## cubic Lu₄Pd₂N [Fd3̄m]
r²SCAN results
formation enthalpy: -1.09 eV/atom

## monoclinic Ti₈Ga₄Ge₁₂H [Cm], no spin
r²SCAN results
volume per atom: 15.4 A^3/atom

## cubic CuTcO₄(110) [P4̄3m]
r2SCAN+U+rVV10 results
ionization potential: 7.33 eV

## monoclinic Hf₃Zr₃O₁₀Se₂(311̄) [Pc]
r²SCAN results
remark: may be polar
surface energy per unit area: 1.24 J/m^2

## LaRhPdSi2 [I-4m2]
r²SCAN results
magnetization M: 0.00 μB/atom

## orthorhombic ScRh₅Al₇ [Imm2]
GGA-PBEsol results
magnetization M: 0.00 μB/atom

## trigonal Al₂TeO₆ [P3̄1m]
DD-r2SCANH with spin-orbit coupling results
calculated band gap E_g: 5.00 eV

## hexagonal MoNiP [P6̄2m]
r²SCAN results
crystal density: 8.47 g/cc
formation energy with respect to competing phases: -43 meV atom⁻¹
E_coh: 5.14 eV/atom
N(E_F): 0.79 per eV per atom
measured: density = 8.26 g/cm³ (ordered Fe2P (C22) type, measured density)